Calculated properties

- WC-type TaAs: Boltzmann transport with scattering in proportion to the density of states (r2SCAN's bands fitted to HSE06's, with spin-orbit coupling) S (undoped, T = 600 K, τ⁻¹ ∝ DOS) 67 μV/K, n-type Seebeck coefficient S (n = 10²⁰ cm⁻³, T = 600 K, scattering rate ∝ DOS) 71 μV/K, thermoelectric power for 10²⁰ holes/cm³ at 600 K in the DOS scattering model 60 μV/K
- LuBi (P-6m2), temperature: 600, bands: hse06: Boltzmann transport with scattering in proportion to the density of states (r2SCAN's bands fitted to HSE06's, without spin-orbit coupling) S (undoped, T = 600 K, τ⁻¹ ∝ DOS) 66 μV/K
- YSb (P-6m2): Boltzmann transport with scattering in proportion to the density of states (r2SCAN's bands fitted to HSE06's, with spin-orbit coupling) S (undoped, T = 600 K, τ⁻¹ ∝ DOS) 70 μV/K, n-type Seebeck coefficient S (n = 10²⁰ cm⁻³, T = 600 K, scattering rate ∝ DOS) 58 μV/K, thermoelectric power for 10²⁰ holes/cm³ at 600 K in the DOS scattering model 36 μV/K
- ordered RuGe₀.₄₃₇₅Si₀.₅₆₂₅ (R3), temperature: 600, bands: hse06: Boltzmann transport with scattering in proportion to the density of states (r2SCAN's bands fitted to HSE06's, with spin-orbit coupling) S (undoped, T = 600 K, τ⁻¹ ∝ DOS) 359 μV/K
- ZrTeS (C2/m), temperature: 600, bands: hse06: Boltzmann transport with scattering in proportion to the density of states (r2SCAN's bands fitted to HSE06's, with spin-orbit coupling) S (undoped, T = 600 K, τ⁻¹ ∝ DOS) 162 μV/K
- rock-salt LaN (Fm-3m), temperature: 600, bands: hse06: Boltzmann transport with scattering in proportion to the density of states (r2SCAN's bands fitted to HSE06's, with spin-orbit coupling) S (undoped, T = 600 K, τ⁻¹ ∝ DOS) -516 μV/K
- RuPo₂ (Pa-3), temperature: 600, bands: hse06: Boltzmann transport with scattering in proportion to the density of states (r2SCAN's bands fitted to HSE06's, with spin-orbit coupling) S (undoped, T = 600 K, τ⁻¹ ∝ DOS) -346 μV/K
- Bi2CdTe4 (R-3m), temperature: 600, bands: hse06: Boltzmann transport with scattering in proportion to the density of states (r2SCAN's bands fitted to HSE06's, with spin-orbit coupling) S (undoped, T = 600 K, τ⁻¹ ∝ DOS) -158 μV/K
- ordered RuGe₀.₅Si₀.₅ (P2₁), temperature: 600, bands: hse06: Boltzmann transport with scattering in proportion to the density of states (r2SCAN's bands fitted to HSE06's, with spin-orbit coupling) S (undoped, T = 600 K, τ⁻¹ ∝ DOS) 329 μV/K
- WSi2 (C222): Boltzmann transport with scattering in proportion to the density of states (r2SCAN's bands fitted to HSE06's, with spin-orbit coupling) S (undoped, T = 600 K, τ⁻¹ ∝ DOS) -27 μV/K, n-type Seebeck coefficient S (n = 10²⁰ cm⁻³, T = 600 K, scattering rate ∝ DOS) -34 μV/K, thermoelectric power for 10²⁰ holes/cm³ at 600 K in the DOS scattering model -10 μV/K